Simulation summary

With PBE0-D3(BJ)/SMD//B3LYP-D4, we obtain for Al–N bond cleavage in Al(OH)$_{2}$(H$_{2}$O)-NH$_{2}$ (a cluster model of AlN) by HBr in aqueous solution (3 further explicit waters, etchant at 1 mol/L, its parts already together, a path on which the metal first binds the new group) (remark: this method missed its lab check; the change with temperature is unreliable; the metal has fewer neighbors than in many solids, so may react far more easily than its film; the metal may hold too few waters; ωB97M-V's barriers on metals are below measured ones) a decadic logarithm of the Eyring–Polanyi rate per bond in s⁻¹ at 80 °C with the pre-formed etchant complex at 1 mol dm⁻³ of 4.7.
With r2SCAN+rVV10, we obtain for the etch step *Co + *F → CoF(g) (the Co is an adatom, and takes F from the terrace) on Co(0001) with a terrace F coverage of 1.2 nm⁻² (0.84 nm² cell) (remark: not checked against measurements; its electronic state is in doubt) an E$_{rxn}$ to the adsorbed product (lowest-energy configuration found) of -0.31 eV.
Calculations on Si on Hf's site next to a vacancy of Hf in HfZrO4 [Pc] (polar orthorhombic phase, Hf and Zr in alternate (001) planes, charge -4, C1 symmetry, local vibrational mode: the highest of 3, mainly a stretch of O-Si) with r2SCAN meta-GGA yield a fraction of the mode's kinetic energy on one O atom 1.58 Å from the defect Si atom of 0.58 and a fractional contribution of the defect's silicon atom to the kinetic energy of the mode of 0.39.
Calculations on S at a vacancy of Al near Al on Cu's site in CuAl$_{2}$ [I4/mcm] with r2SCAN meta-GGA yield a distance of the S defect from the nearest ideal Al lattice position of 1.17 Å.
With HSE06-D3(BJ)//r2SCAN+rVV10 with a ωB97M-V cluster correction, we obtain for the reaction O-H* + WF6 → O-WF5* + HF (first ligand exchange) on β-Si$_{3}$N$_{4}$(0001) slab with 6.0 OH and 6.0 NH surface sites per nm² (1.50 nm² cell) (remark: r2SCAN+rVV10 missed its lab check on barriers; a lower path may exist; other bonds change too) an E$_{act}$ (adsorbed reactants → TS) of 1.26 eV and an overall energy barrier including desorption (largest rise from any state to a subsequent one) of 1.26 eV.
With transition-state theory on r2SCAN+rVV10, we obtain for the reaction Ti-O + NH3 → Ti-NH2 + H-O of one molecule with one Ti-O bond in SrTiO$_{3}$ (amorphous) (at one 1.78 Å bond picked as typical, with the attacked Ti bonded to 4 O, and the leaving O to 1 Ti and 3 Sr at angles of 99°, 108° and 133° to the bond) (remark: not checked against measurements; a learned potential made the glass; other bonds change too; may be several orders of magnitude too high; the search is unsure in glasses with a metal; includes the molecule's move from another atom, where it may react more easily; the attacked bond doesn't fully break; no tunnelling or back reaction) a log10 of the reaction rate constant k in s⁻¹ at 25 °C, starting from the molecular precursor state beside the bond of -11.3.
Calculations on a polar o-phase (Pca21) Hf$_{0.5}$Zr$_{0.5}$O$_{2}$ (001) layer between two grounded Si-terminated CoSi$_{2}$ (001) contacts (8 cation planes thick, ordered alloy, fluorite-type CoSi2 strained to fit the film, abrupt single-domain model, polarization counted from cubic fluorite, with 1 O added for each outermost cation at its top interface, polarized away from the top interface) with PBEsol on r2SCAN+rVV10 geometries (remark: not checked against measurements; the electrode is strained by up to 5.1%) yield an out-of-plane electric field E$_{film}$ (negative if opposed to the polarization P) of 0.4 MV/cm.
With r2SCAN meta-GGA, we obtain for a Bi dopant on a Ti site in TiSi$_{2}$ [Fddd] (rich limits set by the pure elements or spontaneous vacancies, ignoring other compounds) (remark: not checked against measurements) a solution energy of Bi under Ti-rich conditions, relative to bulk Bi of 6.34 eV and a solution energy of Bi under Si-rich conditions, relative to bulk Bi of 4.76 eV.
Calculations on an In atom (bonded to 5 O; to 6 O without the defect; 2.34 Å from the defect) at an O vacancy (charge 0; the missing O was bonded to 2 In, 1 Ga and 1 Zn; nearest metals In at 2.3 Å, In at 2.4 Å, Zn at 2.5 Å, Ga at 3.0 Å and Zn at 3.2 Å) in amorphous In-Ga-Zn-O (In:Ga:Zn = 2:1:3) with LAK on r2SCAN geometries (remark: such values missed their lab check, which had only other elements; a learned potential made the glass) yield a ¹¹⁵In nuclear quadrupole coupling constant (C_Q) of -250 MHz.
With r2SCAN meta-GGA, we obtain for hafnium on the silicon site near the HfO$_{2}$/silicon(001) interface (2.7 Å into the Si from interface 2, the lower (001) face of Si against HfO2, at a site bonded to 4 Si) (remark: one site in one model; includes a wider rearrangement of the stack; not converged with the cell's size; its depth differs with its charge) an effective correlation energy U_eff at charge state +1 of 0.19 eV.
With DD-PBE0 on HSE06 geometries, we obtain for a pair made of a Hf dopant on an Al site and a Hf dopant on an Al site in α-Al$_{2}$O$_{3}$ (charge -1, spin 1/2, about Ci symmetry, nucleus: Al with 6 O at 1.74 to 2.05 Å, 3.34 Å from the atom with the most spin, mean of 2 alike) an aluminum-27 nuclear quadrupole coupling eQV_zz/h of -10.2 MHz and a ∫(ρ↑ − ρ↓) dV over the atom's Voronoi cell of 0.003 electrons.
With DD-PBE0 on HSE06 geometries, we obtain for a Be dopant on a Si site in 3C-SiC [F$\bar{4}$3m] (3C polytype, charge 0, spin 1, about C2v symmetry, nucleus: C with 4 Si at 1.89 to 1.90 Å, 3.0 Å from the atom with the most spin, mean of 4 alike) an A$_{iso}$(¹³C) of 4.34 MHz, a ¹³C anisotropic hyperfine parameter b (A∥ = a + 2b) of 2.68 MHz and a ∫(ρ↑ − ρ↓) dV over the atom's Voronoi cell of 0.047 electrons.
With r2SCAN+rVV10, we obtain for layered hexagonal (held flat) AlN with Mg on 12.5% of the cation sites and Zr on 12.5% of the cation sites, with the dopants confined to every second basal plane (stress-free, Al36Mg6Zr6N48 cell) (remark: not checked against measurements) a cell parameter a of 3.388 Å and a c-axis length of 4.273 Å.
Calculations on the band of the C-C stretch of CH bonded to two C and Ru (mixed with the bend of CH bonded to two C and Ru; the higher in wavenumber of 2 such; 2 modes per cell) at the reacting site after the step O-H* + RuCpEt(CO)2 → O-Ru(C5H5)(CO)2* + C2H6 on α-cristobalite SiO$_{2}$(101) surface with 4.9 single silanol groups per nm² (1.6 nm² cell) with DFT (PBEsol) (remark: not checked against measurements; the product may have lower forms) yield an absolute IR intensity A per cell (E-field perpendicular to the surface) of 0.4 km/mol.
With HISS, we obtain for the C-for-Si substitution in the near-interface region of the SiO$_{2}$/4H-SiC(11$\bar{2}$0) stack (0.9 Å into the 4H-SiC from interface 1) (remark: one site in one model; one charge is only metastable; the same calculation in HSE06 missed its lab check) a defect level (+2/+1) above E$_{V}$ of 4H-SiC of -0.29 eV and a defect level (-1/-2) above E$_{V}$ of 4H-SiC of 3.92 eV.
Calculations on a Ti atom (bonded to 2 O at 1.97 to 2.16 Å, 2 N at 1.99 to 2.05 Å and 1 F at 2.22 Å; bonded to the added F; in the electrode's outer plane that the polarization points towards) at F on O's site (1.1 Å outside the electrode's outer plane that the polarization points towards) in a stack of o-phase Hf$_{0.5}$Zr$_{0.5}$O$_{2}$ MIM stack with TiN(111) as both electrodes with r2SCAN ΔSCF (remark: atoms' shifts narrowly missed their lab check; one small model of the interface; includes a wider rearrangement of the stack; atoms move off their sites; the stack's own moments are left out) yield a Ti 2p3/2 core-electron binding energy (CEBE) from the Fermi level, with one-line calibration to experiment of 454.65 eV and a ΔBE of Ti 2p (reference: mean line inside the electrode, defect absent) of -0.46 eV.